Computed values

At the PBEsol level, polar Pca2₁ ZrO2 with cation-site fractions of 6.25% Ba and 12.5% Nb (fully relaxed (zero stress), one Zr26Nb4Ba2O64 SQS realization, single ferroelectric domain, Voigt axes 1 ∥ long lattice vector and 3 ∥ P counted from fluorite) (remark: not checked against measurements) shows a piezoelectric constant e33 of -1.63 C/m², a piezoelectric constant e31 of -2.35 C/m², a piezoelectric constant e32 of -2.46 C/m², a piezoelectric constant e15 of -0.34 C/m² and a piezoelectric constant e24 of 0.69 C/m². At the r²SCAN+rVV10 level, polar orthorhombic (Pca21) ZrO2 with Zn on 6.25% of the cation sites and W on 6.25% of the cation sites (stress-free, one quasi-random Zr28Zn2W2O64 cell, single domain, axis 1 the long one and 3 along the polarization as counted from fluorite) (remark: not checked against measurements) shows a piezoelectric constant e33 of -1.80 C/m², a piezoelectric constant e31 of -2.41 C/m², a piezoelectric constant e32 of -2.09 C/m², a piezoelectric constant e15 of -0.32 C/m² and a piezoelectric constant e24 of 0.75 C/m². At the r²SCAN+rVV10 level, polar Pca2₁ Hf0.5Zr0.5O2 with cation-site fractions of 6.25% Al and 6.25% P (fully relaxed (zero stress), one Hf14Zr14Al2P2O64 SQS realization, single ferroelectric domain, Voigt axes 1 ∥ long lattice vector and 3 ∥ P counted from fluorite) (remark: not checked against measurements; functionals disagree widely) shows a piezoelectric constant e33 of -0.80 C/m². According to PBEsol, polar orthorhombic (Pca21) HfO2 with Ca on 3.12% of the cation sites and Ta on 6.25% of the cation sites (stress-free, one quasi-random Hf29Ta2CaO64 cell, single domain, axis 1 the long one and 3 along the polarization as counted from fluorite) (remark: not checked against measurements) has a piezoelectric constant e33 of -1.30 C/m², a piezoelectric constant e31 of -1.60 C/m², a piezoelectric constant e32 of -1.39 C/m², a piezoelectric constant e15 of -0.22 C/m² and a piezoelectric constant e24 of 0.71 C/m². At the HSE06 level, wurtzite-type ZnO with cobalt substituted on 8.33% of the cation sites (0 GPa, Zn44Co4O48 quasirandom supercell, single configuration, one polar domain) (remark: not checked against measurements) shows a piezoelectric constant e33 of 1.14 C/m², a piezoelectric constant e31 of -0.55 C/m², a piezoelectric constant e15 of -0.42 C/m² and a piezoelectric constant e31,f of a clamped film of -1.10 C/m². According to r2SCAN, Mg and W co-doped wurtzite GaN (12.5% and 4.17% of cation sites, respectively) (0 GPa, Ga40Mg6W2N48 quasirandom supercell, single configuration, one polar domain) (remark: not checked against measurements) has a piezoelectric constant e33 of 0.88 C/m², a piezoelectric constant e31 of -0.39 C/m², a piezoelectric constant e15 of -0.24 C/m² and a piezoelectric constant e31,f of a clamped film of -0.64 C/m². At the r²SCAN+rVV10 level, o-HfO2 (Pca2_1) anion-codoped with N (3.12% of the anion sites) and H (3.12% of the anion sites) (unstressed Hf32O60N2H2 supercell, single-domain, long axis labelled 1, positive 3 along the polarization relative to the fluorite parent phase) (remark: not checked against measurements) shows a piezoelectric constant e33 of -1.08 C/m², a piezoelectric constant e31 of -1.42 C/m², a piezoelectric constant e32 of -1.35 C/m², a piezoelectric constant e15 of -0.23 C/m² and a piezoelectric constant e24 of 0.56 C/m². According to HSE06, the polar Pca2₁ phase of Hf0.5Zr0.5O2 with 6.25 cat.% Ag and compensating vacancies on 4.69% of O sites (fully relaxed (zero stress), one Hf15Zr15Ag2O61 SQS realization, single ferroelectric domain, Voigt axes 1 ∥ long lattice vector and 3 ∥ P counted from fluorite) (remark: not checked against measurements; functionals disagree widely) has a piezoelectric constant e33 of -0.33 C/m².